Computed values

We ran DFT-PBE on a (11-20) slab of Ga2NAs [R3m] (5.5 Å thick layer) and found that its E_vac − E_VBM is 4.92 eV.
We ran r2SCAN+rVV10 on the (010) surface of YScInN3 [Imm2] (7.0 Å film) and found that its E_vac − E_VBM is 4.01 eV.
When the (10-10) surface of wurtzite InN [P63mc] (12.4 Å film) is calculated with DFT-r2SCAN, the E_vac − E_VBM is 5.28 eV.
When a (11-20) slab of AgInAsI [R3m] (4.3 Å thick layer) is calculated with DFT (LDA), the E_vac − E_VBM is 5.49 eV.
When a (100) film of SrCdGeTe4 (about 13 Å thick (on the ordered crystal's own axes), with Se for the outermost Te) is calculated with DFT-r2SCAN, the E_vac − E_VBM is 5.64 eV.
We ran DFT-r2SCAN on the (100) surface of Sb2BiBrI2 [P21] (8.7 Å film) and found that its E_vac − E_VBM is 5.52 eV.
We ran PBE+rVV10L on the (001) surface of rock-salt TlBr [Fm-3m] (16.9 Å film) and found that its E_vac − E_VBM is 5.43 eV.
We ran PBE0@PBE on a (010) slab of CdZn2Se3 [Imm2] (18.7 Å thick layer) and found that its E_vac − E_VBM is 6.71 eV.
When a freestanding sheet of H2CuSO5 [P-1] (1L) is calculated with PBE+D3(BJ), the E_vac − E_VBM is 6.86 eV.
When a (010) slab of BaNCSCl [P2_1/m] (6.9 Å thick layer) is calculated with DFT-PBEsol, the E_vac − E_VBM is 5.42 eV.
When a (100) slab of scandium sesquioxide [C2/m] (22.5 Å thick layer) is calculated with DFT-PBEsol, the E_vac − E_VBM is 6.54 eV.
We ran PBE+D3(BJ) on the (11-20) surface of LiBiO3 [R-3c] (10.8 Å film) and found that its E_vac − E_VBM is 7.04 eV.
We ran HSE06@PBE on a (0001) slab of alpha-quartz germanium(IV) oxide (7.5 Å thick layer) and found that its E_vac − E_VBM is 9.56 eV.
When a freestanding sheet of Na2H6SnO6 [R-3] (2-layer stack) is calculated with vdW-DF-C09, the E_vac − E_VBM is 5.81 eV.
We ran DFT-PBE on a (010) slab of Zn2SSe [Pmc2_1] (13.7 Å thick layer) and found that its E_vac − E_VBM is 5.69 eV.
We ran DFT-PBEsol on a freestanding sheet of Sb2SeTe2 (remark: doubtful) and found that its E_vac − E_VBM is 5.47 eV.
When a (0001) slab of alpha-aluminum(III) oxide [R-3c] (6.6 Å thick layer) is calculated with DFT-r2SCAN, the E_vac − E_VBM is 7.23 eV.
When a sheet of GeSb2Te4 [R3m] (2 layers) is calculated with vdW-DF2 (remark: doubtful), the E_vac − E_VBM is 4.24 eV.
When a (11-20) slab of SnSiGe2 [P3m1] (8.2 Å slab, dangling bonds saturated with H) is calculated with optB88-vdW, the E_vac − E_VBM is 4.86 eV.
We ran DFT-PBEsol on a (001) film of InCl (about 9 Å thick, with Ag for the outermost In) and found that its E_vac − E_VBM is 5.99 eV.
We ran DFT-HSE06 on a (100) slab of Cs2FI [P4/mbm] (13.1 Å thick layer) and found that its E_vac − E_VBM is 4.09 eV.
When a freestanding sheet of SnBiSbTe4 [R3m] (2-layer stack) is calculated with r2SCAN+rVV10 (remark: doubtful), the E_vac − E_VBM is 4.96 eV.
When the (001) surface of SrHfO3 [Pnma] (11.5 Å film) is calculated with DFT-PBE, the E_vac − E_VBM is 5.69 eV.
When a (11-20) slab of In3PAs2 [P3m1] (4.2 Å thick layer) is calculated with DFT-r2SCAN, the E_vac − E_VBM is 5.39 eV.